Computed values

* InAlGa₂N₃P (#6), (001) plane strained biaxially by -3%, remaining dimensions unchanged: PBE strain energy E<sub>s</sub> 26.91 meV/atom, avg. in-plane stress (+ = tension) -10.44 GPa
* LiSbSe<sub>2</sub>, freestanding sheet, +2% biaxial strain in its plane: PBEsol strain energy E<sub>s</sub> 7.171 meV/atom, mean in-plane 2D stress (positive = tensile) 2.821 N/m